Calculated properties

According to r2SCAN+rVV10, Co(CO)3(NO) adsorbed on a full inhibitor layer of aniline (bound by aniline → C6H6N* + ½ H2; 4.5 per nm²) on bare (100) face of TiN (lateral cell area: 1.78 nm²) (remark: not checked against measurements) has a non-dissociative adsorption energy (negative if bound) of -0.31 eV.

According to HSE06-D3(BJ)//r2SCAN+rVV10, H2 adsorbed on methylated amorphous SiO2 (a model of SiOCH), with 2.8 Si-CH3 and 1.4 OH per nm², carrying the product of Mo(CO)6 → Mo(CO)5* + CO (lateral cell area: 1.45 nm²) (remark: not checked against measurements; one patch of a glass that a learned potential made; the slab may have a lower form) has a non-dissociative adsorption energy (negative if bound) of -0.12 eV.

According to RPBE//r2SCAN+rVV10, H2O adsorbed on a full inhibitor layer of CF3COOH (bound by CF3COOH → C2O2F3* + ½ H2; 6.3 per nm²) on bare Ru(0001) (1.57 nm² cell) (remark: r2SCAN+rVV10 missed its lab check on layers' densities and losses) has a non-dissociative adsorption energy (negative if bound) of -0.01 eV.

According to r2SCAN+rVV10, H2 adsorbed on a-Al₂O₃, 7.2 OH·nm⁻², with O-Ru(C₅H₅)* from ruthenocene (O-H* + RuCp2 → O-Ru(C₅H₅)* + CpH) (lateral cell area: 1.11 nm²) (remark: not checked against measurements; a bond of the adsorbed molecule is much longer than in the gas; one patch of a glass that a learned potential made; the slab has a lower form) has a non-dissociative adsorption energy (negative if bound) of -0.22 eV.

At the r2SCAN+rVV10 level, MoO2Cl2 adsorbed on a full inhibitor layer of phenylphosphonic acid (bound by PhPO3H2 → PC6H6O3* + ½ H2; 2.0 per nm²) on clean Mo(110) (lateral cell area: 1.54 nm²) (remark: not checked against measurements) shows a non-dissociative adsorption energy (negative if bound) of -2.62 eV.

According to optB88-vdW//r2SCAN+rVV10, H2 adsorbed on wurtzite CoO(0001) with 5.7 bridging OH per nm² (a model of cobalt's native oxide), carrying the product of O-H* + Mo(NtBu)2(NMe2)2 → O-Mo(NtBu)2(NMe2)* + HNMe2 (1.40 nm² cell) (remark: not checked against measurements; the reference surface relaxed to a lower form; this method nearly closes the oxide's gap) has a non-dissociative adsorption energy (negative if bound) of -0.09 eV.

According to rev-vdW-DF2//r2SCAN+rVV10, MoCl5 adsorbed on bare cubic-phase TaN(100) with a distortion (lateral cell area: 1.54 nm²) (remark: not checked against measurements; a structure isn't fully relaxed; includes a rearrangement of the surface; its electronic state is in doubt; the ideal slab's distortion is peculiar to this cell) has a non-dissociative adsorption energy (negative if bound) of -7.06 eV.

According to rev-vdW-DF2//r2SCAN+rVV10, trichloro(cyclopentadienyl)hafnium adsorbed on a full inhibitor layer of butanethiol (bound by BuSH → C4H9S* + ½ H2; 6.1 per nm²) on bare W(110) (1.48 nm² cell) (remark: not checked against measurements) has a non-dissociative adsorption energy (negative if bound) of -0.29 eV.

At the r2SCAN+rVV10 level, HfCl4 adsorbed on a full inhibitor layer of thiophene (bound by thiophene → C4H3S* + ½ H2; 4.7 per nm²) on clean Cu(111) (lateral cell area: 1.48 nm²) (remark: not checked against measurements) shows a non-dissociative adsorption energy (negative if bound) of -0.55 eV.

At the HSE06-D3(BJ)//r2SCAN+rVV10 level, (cyclopentadienyl)trimethoxohafnium adsorbed on a full inhibitor layer of butanethiol (bound by BuSH + OH* → C4H9S* + H2O; 3.3 per nm²), less one molecule per cell, on amorphous HfO₂ surface with an OH density of 6.7 nm⁻² (lateral cell area: 1.19 nm²) (remark: not checked against measurements; one patch of a glass that a learned potential made) shows a non-dissociative adsorption energy (negative if bound) of -1.54 eV.

According to rev-vdW-DF2//r2SCAN+rVV10, MoF6 adsorbed on 4H-SiC(0001) slab with every top-layer silicon atom terminated by one hydrogen atom (lateral cell area: 0.98 nm²) (remark: not checked against measurements; an electron probably moves on adsorption; on the hexagonally stacked one of this polytype's two terraces) has a non-dissociative adsorption energy (negative if bound) of -0.20 eV.

According to r2SCAN+rVV10, MoO2Cl2 adsorbed on a full inhibitor layer of acetylacetone (enol) (bound by Hacac + OH* → C5H7O2* + H2O; 3.1 per nm²), less one molecule per cell, on amorphous Ta2O5 with 4.7 OH per nm² (1.27 nm² cell) (remark: not checked against measurements; one patch of a glass that a learned potential made; the slab has a lower form) has a non-dissociative adsorption energy (negative if bound) of -1.60 eV.

At the r2SCAN+rVV10 level, tetrakis(dimethylamido)hafnium adsorbed on bare (100) face of TiC (lateral cell area: 1.21 nm²) (remark: not checked against measurements) shows a non-dissociative adsorption energy (negative if bound) of -2.66 eV.

According to rev-vdW-DF2//r2SCAN+rVV10, bis(cyclopentadienyl)ruthenium adsorbed on β-Si₃N₄(0001) (surface coverage per nm²: 6.0 Cl, 6.0 NH) (lateral cell area: 1.50 nm²) (remark: not checked against measurements) has a non-dissociative adsorption energy (negative if bound) of -0.39 eV.

According to rev-vdW-DF2//r2SCAN+rVV10, bis(cyclopentadienyl)ruthenium adsorbed on (2×1)-reconstructed Si(100) with each dimer capped by one NH₂ and one H (NH₂ groups all on the same side of the row) (lateral cell area: 1.18 nm²) (remark: not checked against measurements) has a non-dissociative adsorption energy (negative if bound) of -0.61 eV.

According to HSE06-D3(BJ)//r2SCAN+rVV10, bis(ethylcyclopentadienyl)ruthenium adsorbed on a full inhibitor layer of pyridine (bound by pyridine → C5H4N* + H*; 2.0 per nm²) on amorphous MoO₃ with an OH density of 4.1 nm⁻², as a model of native Mo oxide (lateral cell area: 1.46 nm²) (remark: not checked against measurements; a structure isn't fully relaxed; one patch of a glass that a learned potential made) has a non-dissociative adsorption energy (negative if bound) of -0.88 eV.

According to optB88-vdW//r2SCAN+rVV10, MoO2Cl2 adsorbed on a full inhibitor layer of butanethiol (bound by BuSH + OH* → C4H9S* + H2O; 5.8 per nm²) on (0001)-oriented hexagonal La₂O₃ with a hydroxyl-terminated surface carrying 10.0 OH sites per nm² (lateral cell area: 1.20 nm²) (remark: not checked against measurements; the slab has a lower form; the surface has many forms, and lower ones may exist) has a non-dissociative adsorption energy (negative if bound) of -0.38 eV.